First-principles data

Crystal & Space group & System & Functional & Remark & Result \\
\hline
BiInSb$_{2}$Te$_{6}$ & C2 & C2 order with 58% unlike pairs & PET-OMAD-S (machine-learned potential) & doubtful & energy per atom referenced to the Imm2-ordered phase with 67% unlike pairs 0.438 meV per atom \\
Ge$_{3}$S$_{4}$Te$_{2}$ & P3m1 & +1% biaxial strain in the (0001) plane & r²SCAN+D3(BJ) & - & lattice parameter a 3.489 angstrom; volumetric mass density 4.938 g/cm3; mean nearest-neighbour distance 2.539 angstrom; minimum first-shell distance around S 2.404 angstrom; maximum distance from S to its first-shell neighbors 2.437 angstrom \\
HfTiZr$_{2}$Pt$_{2}$Si$_{6}$ & Cm & - & HSE06 & - & electronic DOS in a window of about ±0.4 eV centered on the Fermi energy 0.377 states/eV per atom \\
MnFePd$_{2}$Ni$_{4}$ & Pmm2 & - & PET-OMat-S (machine-learned potential) & - & bulk modulus K 130 GPa \\